DFT results

Pd on the Pt site (site 3 of 3) in tetragonal Co3Pt5 intermetallic [No. 123] (20% Pd-doped) was studied in DFT (r2SCAN), where its lattice constant a equals 2.704 Å, its lattice constant c equals 15.11 Å, its mean distance from the doped site to its 12 nearest neighbours equals 2.724 Å and its change in volume per atom equals -0.352 %.
Within hybrid DFT (HSE06), orthorhombic Ba5Se4Te [No. 71] is found to have a lattice constant a of 4.741 Å, a lattice constant b of 6.736 Å, a lattice constant c of 23.76 Å, a density of 4.945 g/cm³, a mean distance to the nearest neighbour of 3.319 Å and a shortest distance between two atoms of 3.294 Å.